First-principles data

formula  space group  system  functional  result  measured
RbBaNbO<sub>4</sub>  P4/nmm  -  r²SCAN  density 5.50 g/cc; ΔE vs. competing phases 25 meV per atom; cohesive energy E<sub>c</sub> 5.78 eV/atom  -
MnCo<sub>5</sub>Al<sub>6</sub>  Cmmm  -  r²SCAN  density 6.03 g/cc; ΔE vs. competing phases 33 meV per atom; cohesive energy E<sub>c</sub> 4.50 eV/atom; N(E<sub>F</sub>) 0.24 per eV per atom  -
LaF  P321  -  r²SCAN  density 6.04 g/cc; ΔE vs. competing phases 37 meV per atom; cohesive energy E<sub>c</sub> 5.37 eV/atom; N(E<sub>F</sub>) 0.31 per eV per atom  -
Ba<sub>2</sub>FeCrO<sub>5</sub>  P-6m2  -  r2SCAN+U  density 5.37 g/cc; ΔE vs. competing phases -7 meV per atom  -
MnF<sub>3</sub>  P2<sub>1</sub>2<sub>1</sub>2<sub>1</sub>  -  r2SCAN+U  density 3.71 g/cc; ΔE vs. competing phases 77 meV per atom  MnF3 (triclinic, distorted rhombohedral, P-1): density 3.66 g/cm³ (powder, X-ray diffraction)
CuSi2N3  Cmc21  -  r²SCAN  density 4.52 g/cc; ΔE vs. competing phases 136 meV per atom; cohesive energy E<sub>c</sub> 5.46 eV/atom  -
SrMn<sub>3</sub>O<sub>4</sub>  P2<sub>1</sub>  -  r2SCAN+U  density 4.79 g/cc; ΔE vs. competing phases 26 meV per atom  -
ZnRu<sub>2</sub>O<sub>5</sub>  Cc  -  r²SCAN  density 7.08 g/cc; ΔE vs. competing phases 94 meV per atom; cohesive energy E<sub>c</sub> 4.74 eV/atom  -
Al<sub>4</sub>Ge<sub>3</sub>  P-4m2  -  r²SCAN  density 4.03 g/cc; ΔE vs. competing phases 18 meV per atom; cohesive energy E<sub>c</sub> 3.70 eV/atom; N(E<sub>F</sub>) 0.22 per eV per atom  -
SrMgIn  Pnma  spin polarisation off  r²SCAN  density 4.11 g/cc; cohesive energy E<sub>c</sub> 2.39 eV/atom; N(E<sub>F</sub>) 0.705 per eV per atom  -
Cu<sub>4</sub>WO<sub>5</sub>  P-42m  -  r²SCAN  density 6.70 g/cc; cohesive energy E<sub>c</sub> 4.97 eV/atom; N(E<sub>F</sub>) 0.095 per eV per atom  -
Bi<sub>2</sub>WTe<sub>5</sub>  P-1  -  r2SCAN+rVV10  density 7.97 g/cc; ΔE vs. competing phases 43 meV per atom; cohesive energy E<sub>c</sub> 3.42 eV/atom; N(E<sub>F</sub>) 0.06 per eV per atom  -
InSi<sub>2</sub>Sb  P2<sub>1</sub>  -  r2SCAN+rVV10  density 4.42 g/cc; ΔE vs. competing phases 59 meV per atom; cohesive energy E<sub>c</sub> 3.81 eV/atom; N(E<sub>F</sub>) 0.01 per eV per atom  -
MnBe  Pm-3m  -  r²SCAN  density 5.24 g/cc; cohesive energy E<sub>c</sub> 3.65 eV/atom; N(E<sub>F</sub>) 0.311 per eV per atom  -
LuMgCo<sub>2</sub>  Pmma  -  r²SCAN  density 7.47 g/cc; ΔE vs. competing phases 48 meV per atom; cohesive energy E<sub>c</sub> 3.98 eV/atom; N(E<sub>F</sub>) 0.59 per eV per atom  -
Mg3Fe9O16  P2  -  r2SCAN+U  density 4.67 g/cc; ΔE vs. competing phases -1 meV per atom  -
Nb<sub>21</sub>Si<sub>8</sub>  P4/mbm  spin polarisation off  r²SCAN  density 7.42 g/cc; cohesive energy E<sub>c</sub> 6.41 eV/atom; N(E<sub>F</sub>) 0.519 per eV per atom  -
Tl<sub>4</sub>SnS<sub>3</sub>  P2<sub>1</sub>/c  -  r2SCAN+rVV10  density 7.42 g/cc; ΔE vs. competing phases 39 meV per atom; cohesive energy E<sub>c</sub> 3.17 eV/atom  Tl4SnS3 (P4/ncc): density 7.85 g/cm³ (directly measured density)
FePtGa  P6<sub>3</sub>/mmc  -  r²SCAN  density 12.43 g/cc; ΔE vs. competing phases 88 meV per atom; cohesive energy E<sub>c</sub> 4.77 eV/atom; N(E<sub>F</sub>) 0.53 per eV per atom  -
Pd<sub>5</sub>Si<sub>3</sub>  Pnma  spin polarisation off  r²SCAN  density 8.92 g/cc; cohesive energy E<sub>c</sub> 4.86 eV/atom; N(E<sub>F</sub>) 0.337 per eV per atom  -
ZnBeTe<sub>2</sub>  P4/nmm  -  r2SCAN+rVV10  density 5.61 g/cc; ΔE vs. competing phases 234 meV per atom; cohesive energy E<sub>c</sub> 2.91 eV/atom; N(E<sub>F</sub>) 0.20 per eV per atom  -
Mn3AlAs3  C2221  -  r2SCAN+rVV10  density 4.69 g/cc; ΔE vs. competing phases 87 meV per atom; cohesive energy E<sub>c</sub> 3.71 eV/atom  -
Ca<sub>7</sub>La<sub>2</sub>SmLuO<sub>9</sub>  Cmmm  -  r2SCAN0  density 5.31 g/cc; ΔE vs. competing phases 67 meV per atom  -
Mg3O2S  C2/m  -  r2SCAN+rVV10  density 2.69 g/cc; cohesive energy E<sub>c</sub> 4.86 eV/atom  -
Fe3NbO6  Cc  -  r²SCAN  density 5.24 g/cc; ΔE vs. competing phases 87 meV per atom; cohesive energy E<sub>c</sub> 5.68 eV/atom  -
CdZn2Be2Te5  C2  -  r2SCAN+rVV10  density 5.59 g/cc; cohesive energy E<sub>c</sub> 2.98 eV/atom  -
Fe<sub>7</sub>Co<sub>3</sub>Al<sub>10</sub>  P2/m  -  GGA-PBEsol  density 6.09 g/cc; ΔE vs. competing phases 1 meV per atom; N(E<sub>F</sub>) 0.84 per eV per atom  -
FeNi<sub>2</sub>Ge<sub>3</sub>  Pnma  -  r²SCAN  density 8.06 g/cc; ΔE vs. competing phases 56 meV per atom; cohesive energy E<sub>c</sub> 4.40 eV/atom; N(E<sub>F</sub>) 0.28 per eV per atom  -
CsRb<sub>2</sub>TlAt<sub>4</sub>  P4/mmm  -  r2SCAN+rVV10  density 6.30 g/cc; ΔE vs. competing phases 12 meV per atom  -
PdSeO<sub>3</sub>  P2<sub>1</sub>/m  -  r2SCAN+rVV10  density 5.16 g/cc; ΔE vs. competing phases 5 meV per atom; cohesive energy E<sub>c</sub> 3.84 eV/atom  -
Co<sub>2</sub>NiCu<sub>3</sub>As<sub>3</sub>  Amm2  -  r2SCAN+rVV10  density 8.62 g/cc; ΔE vs. competing phases 173 meV per atom; cohesive energy E<sub>c</sub> 4.06 eV/atom; N(E<sub>F</sub>) 0.56 per eV per atom  -
Hf<sub>22</sub>In<sub>13</sub>Ga<sub>7</sub>  I4mm  -  r²SCAN  density 11.29 g/cc; cohesive energy E<sub>c</sub> 4.91 eV/atom; N(E<sub>F</sub>) 0.417 per eV per atom  -